low-density amorphous structure of InGaZnO4 at 4.75 grams per cubic centimetre, Ga atom (bonded to 4 O; 2.96 Å from the defect) at interstitial H (charge -1; as H on metal; nearest metals Zn at 1.6 Å, In at 2.1 Å, Zn at 2.1 Å, Ga at 3.0 Å and In at 3.2 Å)
functional: HSE06 on r2SCAN geometries
remark: such values missed their lab check; a learned potential made the glass; usually not the lowest form at this charge
C_Q(⁷¹Ga): -16.4 MHz